DFT results

## CH3N(CH)NH2 adsorbed on Rh(111)
RPBE//rev-vdW-DF2 results
remark: the same calculation in rev-vdW-DF2 missed its lab check
ΔEf (vs. CH4(g), NH3(g), H2(g)): 4.23 eV

## H_i in the interfacial region of HfO2 on Si(001), 7.9 Å into the Si from interface 2, the lower (001) face of Si against HfO2, bonded to 2 Si at charge +1, bonded to 1 Si at charge -1, Fermi level at the VBM of Si, against H2 molecules
HISS results
remark: one site in one model; its depth differs with its charge; not checked against measurements
E_form(q = +1): 0.62 eV

## TaCp adsorbed on Si-terminated TaSi2(10-12)
r²SCAN+rVV10//rev-vdW-DF2 results
remark: the same calculation in rev-vdW-DF2 missed its lab check
formation energy with Ta(s), CH4(g) and H2(g) as reference states: 4.03 eV

## CCHCHCCCHCC/Ir(211)
optB88-vdW//rev-vdW-DF2 results
remark: the same calculation in rev-vdW-DF2 missed its lab check
formation energy referenced to gas-phase CH4 and H2: 9.05 eV

## O vacancy in amorphous In–Ga–Zn–O with a cation ratio In:Ga:Zn of 4:2:3, mean over 4 sites with 2 In + 1 Ga + 1 Zn around the O site, Fermi level at the conduction band minimum, against ½O2
HSE results
remark: a learned potential made the glass; not checked against measurements
E_form, charge state +2: 2.51 eV

## CH3C(C)CHC(C)CH adsorbed on Ru(0001)
optB88-vdW//rev-vdW-DF2 results
remark: the same calculation in rev-vdW-DF2 missed its lab check
formation energy referenced to gas-phase CH4 and H2: 6.42 eV

## Al(iPr-amd)(C2H5)/NiAl(110) (Al/Ni termination), iPr-amd: N,N'-diisopropylacetamidinate
r²SCAN+rVV10//rev-vdW-DF2 results
remark: the same calculation in rev-vdW-DF2 missed its lab check
formation energy referenced to solid Al and gas-phase CH4, NH3 and H2: 6.28 eV

## N_O in a-InGaZnO4 (cooling rate 270 K/ps), relative to half a molecule each of N2 and O2, electron chemical potential at the CBM, O site with original nearest neighbours Zn at 1.87, 1.98 Å and In at 2.08, 2.22 Å
r²SCAN results
remark: a learned potential made the glass; not checked against measurements, and a related check on crystals missed; a single hole may be bound too weakly; one site in one model
E_form, charge state 0: 4.85 eV

## CH3N(CH3)CH2CHN(CH3)CH3 adsorbate on Ni-terminated δ-Ni2Si(100) (lattice axes b < a < c)
optB88-vdW//rev-vdW-DF2 results
remark: the same calculation in rev-vdW-DF2 missed its lab check
ΔEf (vs. CH4(g), NH3(g), H2(g)): 3.86 eV

## peroxide state of self-trapped holes (charge +2) in amorphous In-Zn oxide with cation ratio In:Zn = 2:1, VBM-site average, EF = E_CBM, vs. defect-free film
HSE results
remark: a learned potential made the glass; not checked against measurements, and a related check on crystals missed
E_form, charge state +2: 2.19 eV

## molecular N2 trapped interstitially in an amorphous In/Ga/Zn oxide, In:Ga:Zn = 3:1:2, next to a void, where at charge 0 it settles as molecular N2, one N forming a 2.56 Å bond to In and the other lacking metal bonds, Fermi level at the bottom of the conduction band, N2 gas as the reference state
r²SCAN results
remark: a learned potential made the glass; not checked against measurements; without dispersion; one site in one model
E_form, charge state 0: 1.10 eV

## cyclo[CH2CH2CH2CH2CH] adsorbed on Al-terminated Al3Ti(110)
RPBE//rev-vdW-DF2 results
remark: the same calculation in rev-vdW-DF2 missed its lab check
formation energy referenced to gas-phase CH4 and H2: 5.12 eV